Crystal & System & Functional & Remark & Result \\
\hline
amorphous InGaZnO4 (cooled at 3 K/ps) & O atom (neighbours Ga at 1.89 Å (which has 5 O), Ga at 2.04 Å (5 O), Zn at 2.10 Å (4 O), In at 2.23 Å (6 O)), defect-free, quenched sample 3, 1 eV broadening, energy scale calibrated to ZnO's measured peak & LAK with a full core hole on r²SCAN geometries & such values missed their lab check; a learned potential made the glass & onset of the O K-edge absorption (where the cross-section reaches 0.25 Mb) 532.40 eV; centroid of the O K-edge absorption (over 528 to 548 eV) 538.64 eV; peak energy of the O K-edge absorption (1st of 2 peaks) 534.0 eV; peak energy of the O K-edge absorption (2nd of 2 peaks) 537.4 eV \\
amorphous InGaO_x (In/Ga = 1/1) & O atom (of a hydroxyl; neighbours Ga at 1.93 Å (which has 5 O), In at 2.12 Å (5 O); H at 0.993 Å; 0.99 Å from the defect) at interstitial H (charge +1; as a hydroxyl; nearest metals Ga at 2.4 Å, In at 2.6 Å, In at 2.6 Å, In at 2.9 Å and In at 3.2 Å), 1 eV broadening, energy scale calibrated to ZnO's measured peak & r²SCAN with half a core hole & such values missed their lab check; a learned potential made the glass & onset of the O K-edge absorption (where the cross-section reaches 0.25 Mb) 533.07 eV; centroid of the O K-edge absorption (over 528 to 548 eV) 540.27 eV; peak energy of the O K-edge absorption (1st of 2 peaks) 539.6 eV; peak energy of the O K-edge absorption (2nd of 2 peaks) 546.2 eV \\
amorphous InGaZnO_x (In/Ga/Zn molar ratio 4/1/1) & random O atom, defect-free & r²SCAN with half a core hole & such values missed their lab check; a learned potential made the glass & onset of the O K-edge absorption (where the cross-section reaches 0.25 Mb, with 1 eV broadening, calibrated to ZnO's measured peak, mean over 32 sites) 531.75 eV; onset of the O K-edge absorption (where the cross-section reaches 0.25 Mb, with 1 eV broadening, calibrated to ZnO's measured peak, lowest of 32 sites) 530.89 eV; onset of the O K-edge absorption (where the cross-section reaches 0.25 Mb, with 1 eV broadening, calibrated to ZnO's measured peak, highest of 32 sites) 533.05 eV; scatter (1σ) of the onset of the O K-edge absorption (over 32 sites) 0.52 eV; onset of the O K-edge absorption (where the cross-section reaches 0.25 Mb, with 1 eV broadening, calibrated to ZnO's measured peak, mean over the 7 sites where it's bonded to 2 In and 1 Ga) 531.88 eV; onset of the O K-edge absorption (where the cross-section reaches 0.25 Mb, with 1 eV broadening, calibrated to ZnO's measured peak, mean over the 3 sites where it's bonded to 2 In, 1 Ga and 1 Zn) 531.81 eV \\
amorphous InGaZnO_x (In/Ga/Zn molar ratio 2/1/1) & O atom (neighbours Ga at 1.89 Å (which has 4 O), In at 2.11 Å (6 O), Zn at 2.14 Å (4 O), In at 2.25 Å (6 O); 3.95 Å from the defect) at an O vacancy (charge +2; the missing O was bonded to 2 In, 1 Ga and 1 Zn; nearest metals Zn at 2.2 Å, Ga at 2.4 Å, In at 2.4 Å, In at 2.6 Å and Zn at 3.5 Å), 1 eV broadening, energy scale calibrated to ZnO's measured peak & LAK with a full core hole on r²SCAN geometries & such values missed their lab check; a learned potential made the glass & onset of the O K-edge absorption (where the cross-section reaches 0.25 Mb) 532.05 eV; centroid of the O K-edge absorption (over 528 to 548 eV) 538.39 eV; peak energy of the O K-edge absorption (1st of 4 peaks) 533.9 eV; peak energy of the O K-edge absorption (2nd of 4 peaks) 535.5 eV; peak energy of the O K-edge absorption (3rd of 4 peaks) 537.8 eV; peak energy of the O K-edge absorption (4th of 4 peaks) 542.3 eV \\
amorphous InGaZnO_x (In/Ga/Zn molar ratio 1/2/1) & mean spectrum of 32 random O atoms, defect-free, 1 eV broadening, energy scale calibrated to ZnO's measured peak & r²SCAN with a full core hole & such values missed their lab check; a learned potential made the glass & onset of the O K-edge absorption (where the cross-section reaches 0.25 Mb) 532.15 eV; centroid of the O K-edge absorption (over 528 to 548 eV) 538.60 eV; peak energy of the O K-edge absorption (the only peak) 534.3 eV \\
amorphous InGaO_x (In/Ga = 3/1) & O atom (neighbours In at 2.11 Å (which has 5 O), In at 2.12 Å (6 O), In at 2.21 Å (6 O), In at 2.45 Å (6 O)), defect-free, quenched sample 2, 1 eV broadening, energy scale calibrated to ZnO's measured peak & LAK with a full core hole on r²SCAN geometries & such values missed their lab check; a learned potential made the glass & onset of the O K-edge absorption (where the cross-section reaches 0.25 Mb) 531.38 eV; centroid of the O K-edge absorption (over 528 to 548 eV) 538.13 eV; peak energy of the O K-edge absorption (1st of 2 peaks) 533.1 eV; peak energy of the O K-edge absorption (2nd of 2 peaks) 539.2 eV \\